First-principles data

We ran rev-vdW-DF2 on the band of the antisymmetric Si-H stretch of SiH3 bonded to Ge (2 modes per cell) at the reacting site after the step SiH3Cl(g) → SiH3* + Cl* (at neighbouring atoms of two dimers in one row (bare Ge and bare Ge)) on otherwise H-covered Si(001)-2×1 (2.4 nm² cell) (remark: not checked against measurements; the product may have lower forms) and found that its infrared band strength per cell for out-of-plane polarisation is 7.7 km/mol. When the reaction CH2CHCCH* + O* → CHCHCCH* + OH* on Ru(10-15) is calculated with harmonic transition-state theory on r2SCAN+rVV10//rev-vdW-DF2 (remark: the same calculation in rev-vdW-DF2 missed its lab check on barriers), the log10 of the forward rate constant in s⁻¹ at 200 °C, per site at unit coverages is -2.5, the log10 of the forward rate constant in s⁻¹ at 300 °C, per site at unit coverages is 0.1, the log10 of the forward rate constant in s⁻¹ at 400 °C, per site at unit coverages is 2.0 and the log10 k_b (s⁻¹ per site, unit coverages) at 300 °C is 0.9. We ran HSE06 on r2SCAN geometries on a Ga atom (neighbours O at 1.85, 1.85, 1.89 and 1.91 Å; nearest metal Ga at 2.99 Å; 4.38 Å from the defect) at an O vacancy (charge +1; the missing O was bonded to 3 Ga; nearest metals Ga at 1.8 Å, Ga at 1.9 Å, Ga at 2.6 Å, Ga at 3.1 Å and Ga at 3.5 Å) in amorphous Ga2O3 (remark: a learned potential made the glass; this form is never the stable one in HSE06) and found that its site-projected s spin magnetisation (PAW sphere) is 0.004 electrons, its p contribution to the atom's net spin in its projector augmented-wave (PAW) sphere is 0.004 electrons and its d contribution to the atomic spin moment inside the PAW sphere is 0.001 electrons. We ran r2SCAN with semicore states on an O atom (bonded to 1 In and 2 Ga at 1.83 to 2.26 Å) in non-crystalline In–Ga–Zn oxide with [In]:[Ga]:[Zn] = 1:1:2 (quenched, defect-free, sample ID 2) (remark: such values missed their lab check; a learned potential made the glass) and found that its ¹⁷O quadrupolar coupling constant C_Q is 5.57 MHz. We ran HSE06 on the Σ5 (310)[001] symmetric tilt grain boundary in rutile TiO2 (remark: from thin grains and few k-points, so it can be tenths of an eV off; may depend on the cell's size) and found that its calculated E_gap is 3.58 eV, its E_HO − E_VBM(bulk) is -0.13 eV and its energy of the lowest empty state relative to the bulk conduction-band edge is 0.05 eV. We ran LAK ΔSCF on r2SCAN geometries on an In atom (neighbours O at 2.06, 2.09, 2.09 and 2.13 Å; nearest metal Zn at 3.20 Å; 2.48 Å from the defect) at an O vacancy (charge +2; the missing O was bonded to 1 In, 1 Ga and 1 Zn; nearest metals Zn at 2.1 Å, Ga at 2.4 Å, In at 2.5 Å, In at 3.0 Å and Zn at 3.0 Å) in non-crystalline In–Ga–Zn oxide with [In]:[Ga]:[Zn] = 4:2:3 (remark: not checked against measurements; a learned potential made the glass; without the cell's charged background, about 0.2 eV higher per unit of positive charge) and found that its ΔBE(In 3d) relative to the In mean in the defect-free film is 0.55 eV. We ran ωB97M-V/SMD//B3LYP-D4 on the second intermediate in the aqueous cleavage of the Si-H bond of SiH2(SiH3)-H (a cluster model of silicon) by OH⁻ (3 further explicit waters, etchant at 1 mol/L, associative path; at this point: with the bond broken and a new group on the center) and found that its intrinsic atomic orbital partial charge on the central silicon atom is 0.85 e, its IAO atomic charge on the departing H atom is -0.51 e and its Wiberg bond index (WBI) for the new Si-O bond is 0.78. When the reaction Ru(tmm)(CO)3 → C7H5O3Ru* + H* (by C-H scission; Ru(tmm)(CO)3 = tricarbonyl(trimethylenemethane)ruthenium) on clean W(110) surface (cell footprint 1.13 nm²) is calculated with r2SCAN+rVV10 (remark: this method missed its lab check on barriers; the adsorbed molecule has a nearly broken bond), the activation barrier from the adsorbed state is 0.35 eV. When the band of the antisymmetric deformation of CH3 bonded to C (12 modes per cell) at the reacting site after the step O-H* + Mo(NtBu)2(NMe2)2 → O-Mo(NtBu)2(NMe2)* + HNMe2 on α-cristobalite SiO2(101) with 4.9 single silanols per nm² (1.6 nm² cell) is calculated with PBEsol (remark: not checked against measurements; the product may have lower forms; rough, from few k-points), the I_IR per cell (in-plane, x + y) is 39 km/mol. When an O atom (bonded to C, and to Rh of the surface) of intact adsorbed HCOOH on clean Rh(111) surface (surface coverage 1.01 nm⁻²) is calculated with r2SCAN on r2SCAN+rVV10 geometries (remark: at best metastable, as a reacted form is lower), the Bader atomic charge q(O) in the electronic ground state is -1.16 e, the Q_Bader of O (final state, incl. core-hole charge) is -0.73 e and the change in adsorbate Bader electron population from the ground state to the core-hole state (overestimates electron transfer) is 0.62. When the decomposition of surface-bound SiFN(CH3)2 to surface-bound N(CH3)2 and SiF on silicon-terminated C54-TiSi2(111) is calculated with harmonic transition-state theory on RPBE//rev-vdW-DF2 (remark: a lower minimum than the products' lies just after the saddle), the log10 k_b (s⁻¹ per site, unit coverages) at 300 °C is 11.4. We ran r2SCAN+rVV10 on a shorted capacitor of wurtzite Al0.67Sc0.33N (0001) on Pt(111) and under Al(111) (8 cation planes thick, ordered alloy with zigzag chains of the rarer cation, fcc Pt and fcc Al strained to fit the film, abrupt single-domain model, polarized away from the top interface, at the interface that the polarization points away from) (remark: not checked against measurements; an electrode reconstructed) and found that its height of the first electrode layer above the film's outermost cations is 2.60 Å, its electrode rumpling (first atomic layer) is 0.84 Å, its Q_Bader/A of the electrode's nearer half is 6.00 e/nm², its average Bader charge of the film's outermost N atoms is -2.28 e and its largest outward offset of the film's N from its terminal cation layer is 0.59 Å. When the removal of one surface atom as Mo(g) on N/Mo(110) with 4.8 N atoms nm⁻² adsorbed on the originally clean surface (simulation cell with a 0.84 nm² cross-section parallel to the surface) is calculated with rev-vdW-DF2//r2SCAN+rVV10 (remark: not checked against measurements; an upper bound), the removal energy of the most easily removed site found, with surface species providing any ligands is 7.32 eV. We ran ωB97M-V//ωB97X-D3(BJ) on the gas-phase dissociation AlBr3⁻ → AlBr2 + Br⁻ (remark: not checked against measurements) and found that its dissociation energy at 0 K is 2.38 eV. When the reaction HfCp2Cl2 → Hf(C5H5)2Cl* + Cl* (HfCp2Cl2 = dichlorobis(cyclopentadienyl)hafnium) on OH-covered Cu2O(100) (5.6 bridging OH per nm²), a model for native Cu oxide (10 Pa gas pressure, 1.43 nm² cell) is calculated with transition-state theory on HSE06-D3(BJ)//r2SCAN+rVV10 (remark: r2SCAN+rVV10 missed its lab check on sticking probabilities; the product can fall back, so it assumes a further step that takes 1 s; with estimated vibrations), the common logarithm of the net per-site reaction rate in s⁻¹ at 150 °C, competition from other reactions ignored is 0.8, the common logarithm of the net per-site reaction rate in s⁻¹ at 250 °C, competition from other reactions ignored is -0.9, the common logarithm of the net per-site reaction rate in s⁻¹ at 350 °C, competition from other reactions ignored is -3.2 and the common logarithm of the net per-site reaction rate in s⁻¹ at 450 °C, competition from other reactions ignored is -4.8. When O_{i} in bixbyite In2O3 (Ia-3) (charge -1, spin 1/2, about C1 symmetry, nucleus: In with 6 O at 2.14 to 2.23 Å, 3.64 Å from the atom with the most spin) is calculated with PBEsol on HSE06 geometries (remark: this charge is never the stable one; the isotropic part lacks core polarization), the A_iso(¹¹⁵In) is -46.1 MHz and the axial hyperfine parameter b for indium-115 (with A∥ = a + 2b) is 1.68 MHz. We ran r2SCAN+rVV10 on a full inhibitor layer of (3-aminopropyl)triethoxysilane (bound by APTES + OH* → SiC9H22NO3* + H2O) on a-Al2O3 (7.2 OH/nm²) (supercell area 1.11 nm², surface density 2.7 molecules per nm²) (remark: this method missed its lab check on layers' densities and losses; another form of the layer is likelier; one patch of a glass that a learned potential made; some protons have moved; the full layer is unfavourable at 200 °C and 100 Pa; the slab has a lower form) and found that its mean ΔE_r per molecule is -0.43 eV and its reaction energy for refilling the vacancy left by the most weakly bound molecule is -0.16 eV. When gaseous Fe(NO)2 (name: dinitrosyliron) is calculated with r2SCAN-D4//ωB97X-D3(BJ) (remark: not checked against measurements; not a one-electron transition, so may not be a spectrum's first strong band), the vertical ionization energy is 9.19 eV. We ran ωB97M-V//ωB97X-D3(BJ) on the gas-phase dissociative electron attachment e⁻ + TiCl3(OSiMe3) → TiCl3⁻ + OSiMe3 (remark: not checked against measurements) and found that its thermochemical threshold E_th(0 K) is 2.44 eV. We ran r2SCAN+rVV10 on layered hexagonal (held flat) Al0.75Sc0.25N with Ga on 25% of the cation sites (stress-free, one quasi-random Al24Sc12Ga12N48 cell) and found that its mean Bader net atomic charge on aluminum is 2.51 e, its mean Bader net atomic charge on gallium is 1.70 e, its mean Bader net atomic charge on scandium is 1.89 e and its mean Bader net atomic charge on nitrogen is -2.15 e. When an isolated pair of neutral O and Si atoms (lowest electronic state found, relative to the separate atoms) is calculated with scalar-relativistic PBE0 (remark: not checked against measurements), the two-body interaction energy at 0.35 Å separation is 786.1 eV, the two-body interaction energy at 0.4 Å separation is 553.5 eV, the two-body interaction energy at 0.45 Å separation is 400.4 eV, the two-body interaction energy at 0.5 Å separation is 297.6 eV, the two-body interaction energy at 0.6 Å separation is 177.1 eV and the two-body interaction energy at 0.7 Å separation is 113.5 eV. When an O atom (neighbours In at 2.06 Å (which has 5 O), In at 2.06 Å (6 O), In at 2.14 Å (5 O), In at 2.64 Å (6 O)) in InGaZnO4 in a low-density amorphous state at 5.24 g/cm³ (no defects, quench #3, broadening = 1 eV, energy calibrated to expt. ZnO peak) is calculated with r2SCAN with a full core hole (remark: such values missed their lab check; a learned potential made the glass), the oxygen K-edge XAS onset (0.25 Mb cross-section threshold) is 531.53 eV, the O K-edge XAS centroid (528–548 eV) is 538.36 eV, the O K-edge XANES peak energy (peak 1 of 3) is 532.9 eV, the absorption peak position E_peak at the O K edge (peak 2 of 3) is 539.2 eV and the energy of the 3rd of 3 absorption maxima at the oxygen K edge is 544.5 eV. We ran r2SCAN ΔSCF on r2SCAN+rVV10 geometries on a Si atom (in ClH2Si; bonded to 2 H and Cl, and to O of the surface) of reacted SiH2Cl2 (split into ClH2Si (on O and Zr) and Cl (on Zr)) on bare monoclinic ZrO2(-111) (coverage 0.75 per nm²) (remark: not checked against measurements; other products may be lower) and found that its Si 2p3/2 binding energy minus that of Si coordinated by 2 H and 2 Cl in gas-phase SiH2Cl2 is -1.59 eV, its silicon 2p3/2 binding-energy shift due to initial-state effects, relative to Si bonded to 2 H and 2 Cl in an isolated SiH2Cl2 molecule is -0.32 eV and its Si 2p3/2 binding energy shift due to final-state effects (reference: Si attached to 2 H and 2 Cl in an isolated SiH2Cl2 molecule) is -1.27 eV. When EtCpH adsorbed on Al/Co-terminated CoAl(110) (EtCpH: 1-ethylcyclopentadiene) is calculated with rev-vdW-DF2 (remark: this method missed its lab check on binding energies), the harmonic Gibbs free energy of adsorption at 10 Pa and 200 °C is -0.54 eV, the harmonic Gibbs free energy of adsorption at 10 Pa and 300 °C is -0.24 eV and the harmonic Gibbs free energy of adsorption at 10 Pa and 400 °C is 0.07 eV.